Simulation summary

1. Pt8Si2B (#12): r²SCAN shear modulus 49.7 GPa, Young's modulus 139 GPa, Poisson's ratio (μ) 0.40, ρ 16.2 g/cc, bulk modulus 227 GPa, Ranganathan–Ostoja-Starzewski anisotropy index 8.6
2. RuPdAl2 (#123): r²SCAN absorptive part of the interband relative permittivity at 3 eV 7.9, absorptive part of the interband relative permittivity at 5 eV 7.2